aluminium diboride in P6/mmm, substitutional Cu on the Al site (Cu_Al), substituted fraction x = 1/8 / SCAN (remark: doubtful: it includes the strain energy of another functional's geometry) / substitution energy 0.53 eV
Sc₂YN₃ in Pmmn, substitutional Al on the Sc site (Al_Sc) (site 1 of 2), substituted fraction x = 1/8 / r2SCAN+rVV10 / substitution energy 2.70 eV
NiPd₂Pt₂Co₃ in P4̄m2, substitutional Cu on the Pd site (Cu_Pd), substituted fraction x = 1/8 / PET-OMat-S (machine-learned potential) / substitution energy 0.13 eV
Ti₆CN₅ in P3̄m1, substitutional B on the N site (B_N) (site 3 of 3), substituted fraction x = 1/20 / GAM (remark: doubtful: it includes the strain energy of another functional's geometry) / substitution energy 1.53 eV
In₅S₇ in C2/m, substitutional Te on the S site (Te_S) (site 3 of 4), substituted fraction x = 1/21 / r²SCAN / substitution energy 0.86 eV
rock-salt YN in Fm-3m, Au substituting for Y, 1 in 16 / GGA-PBEsol / substitution energy 6.85 eV
Al₈CuWTi₂ in Amm2, substitutional Fe on the Al site (Fe_Al) (next to 8 Al, 1 Cu, 2 Ti and 1 W), substituted fraction x = 1/24 / r2SCAN+rVV10 (remark: doubtful: it includes the strain energy of another functional's geometry) / substitution energy 0.09 eV
Al₈Cu₃Ag₂ in Cmmm, substitutional Pt on the Ag site (Pt_Ag), substituted fraction x = 1/4 / HSE / substitution energy -3.29 eV